| Crystal | Symmetry | Case | Method | Remark | Result |
|---|---|---|---|---|---|
| H atom transfer from adsorbed CH2C(CH2)N to the Si-terminated TaSi2(10-12) surface, leaving CH2C(CH)N* | - | - | harmonic transition-state theory on r2SCAN+rVV10//rev-vdW-DF2 | the same calculation in rev-vdW-DF2 missed its lab check on barriers; the surface itself rearranges | base-10 logarithm of the forward reaction rate constant in s⁻¹ at 200 °C 3.8; base-10 logarithm of the forward reaction rate constant in s⁻¹ at 300 °C 5.4; base-10 logarithm of the forward reaction rate constant in s⁻¹ at 400 °C 6.6; log10 of the reverse rate constant in s⁻¹ at 300 °C, per site at unit coverages 4.9 |
| reaction of the H2PO4⁻ anion with Si(OSiH3)2F–OSiH3 (model compound for SiO2) that cleaves the Si–O linkage in water | - | 3 additional explicit water molecules, 1 M etchant, associative mechanism | ωB97M-V/SMD//B3LYP-D4 | this method missed its lab check | contribution of the gas-phase electronic energy to Δ‡G at T = 25 °C -115.3 kJ/mol; continuum solvation term of the activation Gibbs energy ΔG‡ at 25 °C 95.4 kJ/mol; ZPE contribution to ΔG‡ at 25 °C -0.2 kJ/mol; thermal enthalpy contribution to the Gibbs free energy of activation at 25 °C -2.3 kJ/mol; entropic contribution (−TΔS‡) to the Gibbs free energy of activation at 25 °C 64.9 kJ/mol |
| amorphous SiO2 with 4.1 OH per nm² | - | reaction O-H* + InCp → O-In* + CpH (InCp = (cyclopentadienyl)indium) at a full inhibitor layer of (dimethylamino)trimethylsilane (bound by SiMe3(NMe2) + H* → SiC3H9* + C2H7N; 2.8 per nm²), less one molecule per cell,, 1.45 nm² cell | HSE06-D3(BJ)//r2SCAN+rVV10 | not checked against measurements; one patch of a glass that a learned potential made; the slab has a lower form | TS energy relative to separated reactants 0.26 eV; activation energy from the adsorbed state 0.92 eV; transition-state energy difference between the inhibited and uninhibited surfaces (inhibited − uninhibited, each at its best site) 0.31 eV; reaction energy from the separated reactants to the adsorbed products -0.42 eV; overall reaction energy, separated reactants to separated products 0.15 eV |
| SnNi3 | Pmmn | r2SCAN-relaxed structure, a < c < b | LAK | - | ballistic conductance per unit area across the (001) plane 0.747 ×10¹⁵ S/m²; ballistic conductance per unit area across the (100) plane 0.762 ×10¹⁵ S/m²; ballistic conductance per unit area across the (010) plane 0.668 ×10¹⁵ S/m²; ballistic conductance per unit area across the (110) plane 0.754 ×10¹⁵ S/m²; ballistic conductance per unit area across the (101) plane 0.800 ×10¹⁵ S/m²; ballistic conductance per unit area across the (011) plane 0.696 ×10¹⁵ S/m² |